[r2SCAN+rVV10] single Al atom on freestanding graphene with a double vacancy, at its energetically most favourable site (remark: the spin state depends on the k-mesh): Hirshfeld spin moment of Al = 0.07 μ_B, net spin moment = 1 μ_B